First-principles data

oxygen diffusion along the CSL heterointerface of Ir(111) and N-terminated TaN(0001) in the WC structure, matched at 16:13 surface cells, rotated by 13.9°, TaN strained by 2.7% and 2.7% by RPBE (remark: the same calculation in r2SCAN missed its lab check; an idealized interface) → energy of substitutional O relative to the lowest-energy O configuration there 0.35 eV
O diffusion along the Σ5(210)[001] symmetric tilt GB in bcc Nb by RPBE (remark: the same calculation in r2SCAN missed its lab check) → energy of substitutional O relative to the lowest-energy O configuration there 1.25 eV, energy penalty for interstitial occupancy by O relative to its most stable state there 0.00 eV
O diffusion in Ru (bulk) by PBEsol (remark: the same calculation in r2SCAN missed its lab check) → energy of substitutional O relative to the lowest-energy O configuration there 0.32 eV, energy penalty for interstitial occupancy by O relative to its most stable state there 0.00 eV
grain boundary diffusion of O along the Σ5 (210)[001] symmetric tilt grain boundary in fcc Ag by PBEsol (remark: the same calculation in r2SCAN missed its lab check) → energy of substitutional O relative to the lowest-energy O configuration there 0.07 eV, energy penalty for interstitial occupancy by O relative to its most stable state there 0.00 eV
O diffusion along the coincidence interface of Ru(0001) with Ta-terminated WC-type TaN(0001), matched at 16:13 surface cells, rotated by 13.9°, TaN strained by 2.2% and 2.2% by RPBE (remark: the same calculation in r2SCAN missed its lab check; an idealized interface) → energy of substitutional O relative to the lowest-energy O configuration there 1.64 eV, energy penalty for interstitial occupancy by O relative to its most stable state there 0.00 eV
O diffusion along the Σ27 (115)[1-10] symmetric tilt grain boundary in fcc Cu by RPBE (remark: the same calculation in r2SCAN missed its lab check) → energy of substitutional O relative to the lowest-energy O configuration there 0.42 eV, energy penalty for interstitial occupancy by O relative to its most stable state there 0.00 eV
GB diffusion of O in fcc Au, Σ9 (221)[11̄0] symmetric tilt boundary by r²SCAN (remark: this method missed its lab check) → energy of substitutional O relative to the lowest-energy O configuration there 0.38 eV, energy penalty for interstitial occupancy by O relative to its most stable state there 0.00 eV